Computed values

formula & symmetry & theory & net spin moment [Bohr magnetons per atom] \\
\hline
barium gold niobium sulfide BaAu2NbS4 & I222 & r2SCAN meta-GGA & 0.0 \\